DFT results

formula & symmetry & case & theory & remark & result \\
\hline
Ta3NbC4 & C2/m & +0.8% uniaxial strain along [010] & r2SCAN & - & lattice constant a 10.46 Å; lattice constant b 3.186 Å; lattice constant c 5.471 Å; density 12.65 g/cm³; mean distance to the nearest neighbour 2.230 Å; shortest distance from Ta to its first shell of neighbours 2.223 Å \\
Y2TaNbO8 & C2, monoclinic & - & PBEsol & - & shortest distance from O to its first shell of neighbours 1.851 Å; longest distance from O to its first shell of neighbours 1.945 Å \\
Ba6SnSiO10 & I-42m, tetragonal & - & rigid-ion Morse (force field) & without LO-TO splitting & top optical phonon 847 cm-1 \\
HfZrO4 & P4/nbm, tetragonal & - & r2SCAN & - & volume 11 Å³/atom \\